Calculated properties

LDA gives Pd<sub>5</sub>Mo(010) surface (space group Cmmm) (5.8 Å film) an average DOS within approximately ±0.2 eV of the Fermi level of 1.087 states/eV per atom.
HSE predicts that rock salt YSb(001) surface (space group Fm-3m) (9.2 Å film) has an average DOS within approximately ±0.2 eV of the Fermi level of 0.045 states/eV per atom.
HSE12s gives InMgCa<sub>3</sub> (space group Cmcm) an average DOS within approximately ±0.2 eV of the Fermi level of 0.441 states/eV per atom.
r2SCAN+rVV10 gives Sn<sub>2</sub>IrRhCa (space group P4/nmm) an average DOS within approximately ±0.2 eV of the Fermi level of 0.486 states/eV per atom.
BEEF-vdW predicts that Zn<sub>2</sub>Pt<sub>3</sub> (space group P4/mmm) has an average DOS within approximately ±0.2 eV of the Fermi level of 0.459 states/eV per atom.
r²SCAN gives a (100) film of SrCuZnGe2 (about 9 Å thick (on the ordered crystal's own axes)) an average DOS within approximately ±0.2 eV of the Fermi level of 0.417 states/eV per atom.
r²SCAN gives IrNa<sub>2</sub>O<sub>4</sub>(001) surface (space group C2/m) (15.7 Å film) an average DOS within approximately ±0.2 eV of the Fermi level of 0.508 states/eV per atom, a spin polarization near E<sub>F</sub> of 99.49 % and a highest spin moment of any atom of 0.541 μ_B.
LDA gives a thin (0001)-oriented layer of Ni<sub>2</sub>Fe<sub>7</sub> (about 7 Å thick ({111} on the underlying cubic axes), with Co for the outermost Fe) an average DOS within approximately ±0.2 eV of the Fermi level of 1.278 states/eV per atom, a spin polarization near E<sub>F</sub> of -49.67 % and a highest spin moment of any atom of 2.581 μ_B.
HSE predicts that Cu<sub>7</sub>Pt<sub>3</sub>(010) surface (space group C2/m) (5.6 Å film) has an average DOS within approximately ±0.2 eV of the Fermi level of 0.252 states/eV per atom.
r2SCAN+SOC predicts that Cu<sub>2</sub>Ce<sub>2</sub>Mg(100) surface (space group P4/mbm) (3.9 Å film) has an average DOS within approximately ±0.2 eV of the Fermi level of 1.098 states/eV per atom, a highest spin moment of any atom of 1.084 μ_B and a maximum magnitude of the site-projected orbital moment of 0.223 μ_B.
GGA-PBEsol gives a (110) film of MoO2 (about 10 Å thick, with S for the outermost O) an average DOS within approximately ±0.2 eV of the Fermi level of 0.553 states/eV per atom.
GGA-PBEsol predicts that WHfN(11-20) surface (space group P3m1) (4.7 Å film) has an average DOS within approximately ±0.2 eV of the Fermi level of 0.606 states/eV per atom.
r2SCAN+SOC predicts that the (10-10) surface of Mg3Y3Au2Cu (space group P-62m) (13.0 Å film) has an average DOS within approximately ±0.2 eV of the Fermi level of 0.760 states/eV per atom.
GGA-PBEsol gives Al<sub>2</sub>Ga<sub>4</sub>Ag<sub>2</sub>Mg<sub>3</sub>(10-10) surface (space group P-3m1) (7.6 Å film) an average DOS within approximately ±0.2 eV of the Fermi level of 0.373 states/eV per atom.
r²SCAN gives Mo<sub>6</sub>W<sub>5</sub>Ta(001) surface (space group Immm) (20.1 Å film) (remark: doubtful) an average DOS within approximately ±0.2 eV of the Fermi level of 0.558 states/eV per atom.
GGA-PBEsol gives AlFe<sub>3</sub>Ge (space group R-3m) an average DOS within approximately ±0.2 eV of the Fermi level of 0.505 states/eV per atom, a spin polarization near E<sub>F</sub> of -30.78 %, a polycrystalline shear modulus in the Voigt-Reuss-Hill approximation of 74.75 GPa, an E<sub>VRH</sub> of 194.2 GPa, a C11 of 298.1 GPa and a C12 of 138.8 GPa.
r²SCAN gives Ni<sub>5</sub>Pt<sub>2</sub>Mn<sub>3</sub>(110) surface (space group Pmmm) (4.2 Å film) an average DOS within approximately ±0.2 eV of the Fermi level of 0.654 states/eV per atom, a spin polarization near E<sub>F</sub> of -46.14 % and a highest spin moment of any atom of 4.024 μ_B.
HSE12s predicts that Ni<sub>2</sub>H(10-10) surface (space group P-3m1) (10.9 Å film) has an average DOS within approximately ±0.2 eV of the Fermi level of 0.092 states/eV per atom, a spin polarization near E<sub>F</sub> of 13.13 % and a highest spin moment of any atom of 0.974 μ_B.
r2SCAN+D3(BJ) predicts that a nanosheet of W<sub>2</sub>TaS<sub>6</sub> (space group Cm) (1 layer) has an average DOS within approximately ±0.2 eV of the Fermi level of 0.285 states/eV per atom.
GGA-PBEsol predicts that Pd<sub>3</sub>Pt(100) surface (space group I4/mmm) (3.9 Å film) has an average DOS within approximately ±0.2 eV of the Fermi level of 2.007 states/eV per atom.
LDA predicts that PdAsO<sub>4</sub>(110) surface (space group I4<sub>1</sub>md) (6.9 Å film) has an average DOS within approximately ±0.2 eV of the Fermi level of 0.374 states/eV per atom.
r2SCAN+D3(BJ) predicts that a nanosheet of VTeSe<sub>4</sub> (space group C2/m) (3 layers) has an average DOS within approximately ±0.2 eV of the Fermi level of 0.212 states/eV per atom, a spin polarization near E<sub>F</sub> of 50.86 % and a highest spin moment of any atom of 1.548 μ_B.
BEEF-vdW predicts that Sn<sub>4</sub>Cu<sub>2</sub>Ni(010) surface (space group C2/m) (10.3 Å film) has an average DOS within approximately ±0.2 eV of the Fermi level of 0.409 states/eV per atom.
LDA gives SnNiMn(110) surface (space group F-43m) (10.2 Å film) an average DOS within approximately ±0.2 eV of the Fermi level of 0.548 states/eV per atom and a highest spin moment of any atom of 4.256 μ_B.
HSE predicts that Ni<sub>3</sub>B(100) surface (space group Cmcm) (6.8 Å film) has an average DOS within approximately ±0.2 eV of the Fermi level of 0.404 states/eV per atom.
HSE predicts that the (10-10) surface of Mg3Y3Rh2Zn (space group P-62m) (12.8 Å film) (remark: doubtful) has an average DOS within approximately ±0.2 eV of the Fermi level of 0.660 states/eV per atom.
LDA predicts that the (11-20) surface of ZrTi3C2S2 (space group P3m1) (6.5 Å film) has an average DOS within approximately ±0.2 eV of the Fermi level of 0.583 states/eV per atom.
MGGAC predicts that Zr<sub>2</sub>Mg(10-11) surface (space group C2/m) (13.7 Å film) has an average DOS within approximately ±0.2 eV of the Fermi level of 0.778 states/eV per atom.
HSE gives Ag<sub>4</sub>Au<sub>5</sub>Ge(101) surface (space group P4/mmm) (11.4 Å film) an average DOS within approximately ±0.2 eV of the Fermi level of 0.269 states/eV per atom.
GGA-PBEsol gives a (110) film of La2AgCu (about 8 Å thick, with Mg for the outermost Ag) an average DOS within approximately ±0.2 eV of the Fermi level of 1.188 states/eV per atom.
r²SCAN gives ZnNi<sub>4</sub>Sc<sub>5</sub>(110) surface (space group P4/mmm) (8.9 Å film) an average DOS within approximately ±0.2 eV of the Fermi level of 0.711 states/eV per atom.
optPBE-vdW gives the (10-10) surface of BaCa6 (space group R-3) (9.5 Å film) an average DOS within approximately ±0.2 eV of the Fermi level of 1.640 states/eV per atom.